Computed values

monoclinic Na2YInO4 (No. 10)
functional: r²SCAN + spin-orbit coupling
r2SCAN gap with the coupling: 3.24 eV

C20H40CuN6O6 (P-1)
functional: r²SCAN+rVV10
mean Bader charge (N): -0.44 e
mean Bader charge (H): 0.06 e
mean Bader charge (Cu): 1.06 e
mean Bader charge (C): 0.13 e
mean Bader charge (O): -0.59 e